Relaxed structures from a DFT study of atomic Si adsorbed on Si-terminated IrSi(011) (axes b < a < c) precovered with 12.7 Si per nm²

They can include metastable forms and reference structures, such as a clean host or a free molecule. Learned potentials proposed many of the starting structures, and made any amorphous part.

A slab (Ir48Si69), relaxed in rev-vdW-DF2 with the first 48 atoms held:
117
Lattice="13.176 0 0 -5.5698 11.9409 0 0 0 22.5" pbc="T T F"
Si 6.923 2.416 6
Si -0.296 2.818 6
Si 2.237 5.401 6
Si 8.194 5.803 6
Si -2.449 8.386 6
Si 3.507 8.788 6
Si 6.04 11.371 6
Si -1.179 11.774 6
Ir 0.398 0.6 6.788
Ir 4.62 2.107 6.788
Ir 8.888 3.585 6.788
Ir -0.066 5.092 6.788
Ir 4.201 6.571 6.788
Ir 8.423 8.078 6.788
Ir -0.485 9.556 6.788
Ir 3.737 11.063 6.788
Ir 6.696 0.194 7.05
Ir 10.963 1.672 7.05
Ir 2.009 3.179 7.05
Ir 6.277 4.657 7.05
Ir -2.677 6.164 7.05
Ir 1.59 7.643 7.05
Ir 5.812 9.15 7.05
Ir -3.096 10.628 7.05
Si 2.703 0.961 7.837
Si 8.66 1.364 7.837
Si 11.193 3.947 7.837
Si 3.973 4.349 7.837
Si 6.506 6.932 7.837
Si -0.713 7.334 7.837
Si 1.82 9.917 7.837
Si 7.777 10.319 7.837
Si 12.434 0.724 8.916
Si 5.215 1.126 8.916
Si 7.747 3.709 8.916
Si 0.528 4.111 8.916
Si 3.061 6.694 8.916
Si 9.018 7.096 8.916
Si -1.625 9.68 8.916
Si 4.331 10.082 8.916
Ir 10.131 0.415 9.704
Ir 1.222 1.894 9.704
Ir 5.444 3.401 9.704
Ir 9.712 4.879 9.704
Ir 0.758 6.386 9.704
Ir 5.025 7.864 9.704
Ir -3.929 9.371 9.704
Ir 0.339 10.849 9.704
Ir 2.424 8.959 9.947
Ir 7.543 1.522 9.991
Ir -1.368 2.985 10.05
Ir 2.858 4.481 10.003
Ir 7.109 5.971 10.035
Ir -1.834 7.508 9.985
Ir 6.66 10.506 9.962
Ir -2.269 11.933 9.961
Si 9.538 2.638 10.715
Si -1.178 5.287 10.729
Si 7.306 8.29 10.658
Si 0.165 8.631 10.698
Si -4.523 11.607 10.732
Si 3.53 2.243 10.825
Si 4.837 5.614 10.759
Si 2.635 11.232 10.761
Si 8.56 4.98 11.82
Si 1.392 5.418 11.822
Si 3.851 7.975 11.778
Si -3.362 8.447 11.84
Si -0.82 11.063 11.811
Si 0.093 2.042 11.851
Si 6.051 2.511 11.863
Si 5.135 11.507 11.851
Ir 5.795 9.193 12.459
Ir 6.741 0.249 12.62
Ir -2.677 6.203 12.552
Ir 2.082 3.185 12.709
Ir 7.839 7.217 12.742
Ir 1.606 7.765 12.667
Ir -1.079 8.753 12.749
Ir 8.35 2.7 12.792
Ir -0.541 4.266 12.82
Ir -3.084 10.708 12.786
Ir 7.408 11.651 12.8
Ir 6.346 4.763 12.879
Ir 3.647 5.729 12.889
Ir 3.236 10.27 12.94
Ir 11.053 1.753 12.994
Ir 4.154 1.269 13.062
Si -0.435 6.605 13.491
Si 0.831 10.008 13.539
Si 1.709 1.004 13.628
Si 10.314 3.962 13.61
Si 5.532 7.046 13.613
Si 8.128 9.455 13.573
Si 4.443 3.532 13.677
Si 9.103 0.537 13.752
Si 2.143 6.461 14.729
Si 4.748 9.218 14.655
Si 5.77 0.342 14.847
Si 12.363 0.972 14.838
Si 7.786 3.891 14.791
Si 10.052 5.926 14.955
Si 2.421 8.801 15.005
Si 0.232 4.994 15.136
Si -2.891 9.919 15.097
Si 1.873 3.342 15.165
Si 8.073 7.151 15.22
Si 6.542 10.602 15.208
Si 3.318 0.212 15.291
Si -1.002 8.597 15.296
Si 7.747 1.569 15.389
Si 3.816 4.822 15.522
Si 6.27 5.612 15.46
Si 0.679 10.082 16.061
Si 1.274 1.311 16.18
Si 8.28 9.309 16.182
Si -1.218 6.434 16.288

A slab (Ir48Si69), relaxed in rev-vdW-DF2 with the first 48 atoms held:
117
Lattice="13.176 0 0 -5.5698 11.9409 0 0 0 22.5" pbc="T T F"
Si 6.923 2.416 6
Si -0.296 2.818 6
Si 2.237 5.401 6
Si 8.194 5.803 6
Si -2.449 8.386 6
Si 3.507 8.788 6
Si 6.04 11.371 6
Si -1.179 11.774 6
Ir 0.398 0.6 6.788
Ir 4.62 2.107 6.788
Ir 8.888 3.585 6.788
Ir -0.066 5.092 6.788
Ir 4.201 6.571 6.788
Ir 8.423 8.078 6.788
Ir -0.485 9.556 6.788
Ir 3.737 11.063 6.788
Ir 6.696 0.194 7.05
Ir 10.963 1.672 7.05
Ir 2.009 3.179 7.05
Ir 6.277 4.657 7.05
Ir -2.677 6.164 7.05
Ir 1.59 7.643 7.05
Ir 5.812 9.15 7.05
Ir -3.096 10.628 7.05
Si 2.703 0.961 7.837
Si 8.66 1.364 7.837
Si 11.193 3.947 7.837
Si 3.973 4.349 7.837
Si 6.506 6.932 7.837
Si -0.713 7.334 7.837
Si 1.82 9.917 7.837
Si 7.777 10.319 7.837
Si 12.434 0.724 8.916
Si 5.215 1.126 8.916
Si 7.747 3.709 8.916
Si 0.528 4.111 8.916
Si 3.061 6.694 8.916
Si 9.018 7.096 8.916
Si -1.625 9.68 8.916
Si 4.331 10.082 8.916
Ir 10.131 0.415 9.704
Ir 1.222 1.894 9.704
Ir 5.444 3.401 9.704
Ir 9.712 4.879 9.704
Ir 0.758 6.386 9.704
Ir 5.025 7.864 9.704
Ir -3.929 9.371 9.704
Ir 0.339 10.849 9.704
Ir 2.444 8.968 9.945
Ir 7.544 1.529 9.998
Ir -1.365 2.989 10.046
Ir 2.86 4.478 9.995
Ir 7.13 5.986 9.975
Ir -1.84 7.504 10.001
Ir 6.648 10.469 10.022
Ir -2.267 11.936 9.952
Si 9.54 2.651 10.741
Si -1.227 5.295 10.722
Si 4.853 5.636 10.737
Si 0.168 8.645 10.669
Si 2.623 11.246 10.736
Si -4.511 11.605 10.713
Si 3.538 2.231 10.846
Si 7.291 8.259 10.757
Si 0.099 2.027 11.844
Si 1.382 5.395 11.771
Si 3.954 8.057 11.821
Si -3.361 8.439 11.84
Si -0.845 11.07 11.803
Si 6.037 2.485 11.868
Si 8.638 5.005 11.861
Si 5.138 11.447 11.859
Ir 6.691 0.246 12.593
Ir 1.642 7.8 12.592
Ir 2.062 3.199 12.701
Ir 6.306 4.766 12.654
Ir -1.08 8.759 12.717
Ir -3.084 10.728 12.727
Ir 7.419 11.649 12.75
Ir 8.314 2.703 12.775
Ir -0.582 4.247 12.785
Ir 3.585 5.726 12.81
Ir -2.625 6.231 12.776
Ir 3.202 10.271 12.838
Ir 11.045 1.751 12.905
Ir 7.892 7.229 12.861
Ir 5.816 9.225 12.903
Ir 4.154 1.319 13.164
Si -0.288 6.587 13.277
Si 0.82 10.017 13.508
Si 1.712 1.009 13.645
Si 5.5 6.929 13.603
Si 8.214 9.487 13.637
Si 9.114 0.511 13.677
Si 4.483 3.611 13.681
Si 10.314 3.951 13.675
Si 1.932 6.569 14.68
Si 5.788 0.381 14.844
Si 12.277 0.892 14.764
Si 7.108 5.55 14.925
Si 2.453 8.879 14.951
Si 1.638 3.531 15.099
Si 8.497 3.673 15.117
Si -0.193 5.103 15.129
Si -2.903 10.308 15.148
Si 6.469 10.466 15.148
Si -2.085 6.697 15.212
Si 8.737 7.262 15.182
Si -1.119 8.847 15.232
Si 4.817 8.799 15.164
Si 7.828 1.477 15.334
Si 3.611 4.949 15.411
Si 3.293 0.57 15.507
Si 0.686 10.121 16.049
Si 1.09 1.482 16.141
Si 5.343 6.576 16.19
Si 8.376 9.402 16.2
